DFT results

| formula | space group | functional | result |
|---|---|---|---|
| Nd3Cu4Sn2Ge2 | Immm | phonons alone in PBEsol, at 300 K | mean free path of electrons at 300 K 15.5 nm |
| Hf-Ti compound HfTi₂ | P6/mmm | phonons alone in PBEsol, at 300 K | mean free path of electrons at 300 K 3.5 nm |
| WTc2Si | Fm-3m | the Boltzmann equation for a metal (on r2SCAN's electron-phonon coupling, with PBEsol's spin-orbit correction) | mean free path of electrons at 300 K 9.9 nm; phonon-limited resistivity at 300 K 25.66 μΩ cm; resistivity at 300 K of a square wire 8 nm wide in r2SCAN, with any correction for spin-orbit coupling 52.2 μΩ cm; Drude lifetime of the electrons at 300 K in r2SCAN, with any correction for spin-orbit coupling 15.3 fs; ratio of the highest to the lowest resistivity by direction in r2SCAN, with any correction for spin-orbit coupling 1.00; phonon-limited resistivity at 300 K along the best direction in r2SCAN, with any correction for spin-orbit coupling 25.66 μΩ cm |
| Th-Rh compound Th₅Rh₂ | C2/c | phonons alone in PBEsol, at 300 K | mean free path of electrons at 300 K 1.7 nm |
| C15 LaNi2 | Fd-3m | phonons alone in PBEsol, at 300 K | mean free path of electrons at 300 K 5.3 nm |
| Zr₃CuC (zirconium copper carbide) | Cmcm | phonons alone in PBEsol, at 300 K | mean free path of electrons at 300 K 5.0 nm |
| Y-Ag-Bi compound YAgBi₂ | P4/nmm | phonons alone in PBEsol, at 300 K | mean free path of electrons at 300 K 11.6 nm |
| TaMoN (tantalum molybdenum nitride) | P4/nmm | phonons alone in PBEsol, at 300 K | mean free path of electrons at 300 K 16.2 nm |